When SiMe3Cl adsorbed on amorphous SiO2 with 4.1 OH per nm² (coverage 0.69 per nm², intact) is calculated with CCSD(T)-corrected RPA+rSE//r2SCAN+rVV10 (remark: not checked against measurements; one small patch, and a learned potential made the glass; the surface is metastable, as it has a lower form), the adsorption energy (negative if bound) is -0.74 eV.

When gaseous SbEt⁺ (doublet, cation of: ethylantimony) is calculated with ωB97X-D3(BJ), the center-to-ligand Sb-C separation is 2.096 Å.